Q: What does r2SCAN+rVV10 give for a bilayer of GaSe-type GaInS2 (S-In-Ga-S from the bottom) on GaSe-type GaInS2 (S-Ga-In-S from the bottom) in AbbA AbbA stacking (atomic planes listed from the bottom, A/B/C for anions and a/b/c for cations) (remark: not checked against measurements)?
A: The E − E(AbbA BccB) is 68.34 meV per unit cell and the distance from the top atomic plane of the lower layer to the bottom atomic plane of the upper layer is 3.722 Å.